Simulation summary

1. gas-phase reaction Zn(acac)2(py) → Zn(acac)2 + pyridine, acac: acetylacetonato, py: pyridine: PBE0-D3(BJ) d(Zn-N) to the leaving ligand in the reactant 2.110 angstrom, total Mayer-Wiberg bond order to the leaving ligand 0.19, relaxed stretching force constant of the bond being broken 73 N/m, Bader charge of the leaving ligand in the reactant 0.11 e, ΔE$_{elec}$ for dissociation into unrelaxed fragments 120 kJ/mol
2. gas-phase reaction Zn(NH2)2 → Zn(NH2) + NH2: PBE0-D3(BJ) d(Zn-N) to the leaving ligand in the reactant 1.799 angstrom, total Mayer-Wiberg bond order to the leaving ligand 0.57, relaxed stretching force constant of the bond being broken 307 N/m, Bader charge of the leaving ligand in the reactant -0.53 e, ΔE$_{elec}$ for dissociation into unrelaxed fragments 363 kJ/mol
3. gas-phase reaction ZnMe(NiPr2) → ZnMe + NiPr2: PBE0-D3(BJ) d(Zn-N) to the leaving ligand in the reactant 1.819 angstrom, total Mayer-Wiberg bond order to the leaving ligand 0.48, relaxed stretching force constant of the bond being broken 323 N/m, Bader charge of the leaving ligand in the reactant -0.54 e, ΔE$_{elec}$ for dissociation into unrelaxed fragments 307 kJ/mol
4. the gas-phase reaction ZnCl2(NH2Me) → ZnCl2 + MeNH2: PBE0-D3(BJ) d(Zn-N) to the leaving ligand in the reactant 2.100 angstrom, total Mayer-Wiberg bond order to the leaving ligand 0.20, relaxed stretching force constant of the bond being broken 89 N/m, Bader charge of the leaving ligand in the reactant 0.14 e, ΔE$_{elec}$ for dissociation into unrelaxed fragments 133 kJ/mol
5. gas-phase reaction ZnMe(NEtMe) → ZnMe + NEtMe: PBE0-D3(BJ) d(Zn-N) to the leaving ligand in the reactant 1.811 angstrom, total Mayer-Wiberg bond order to the leaving ligand 0.47, relaxed stretching force constant of the bond being broken 336 N/m, Bader charge of the leaving ligand in the reactant -0.55 e, ΔE$_{elec}$ for dissociation into unrelaxed fragments 295 kJ/mol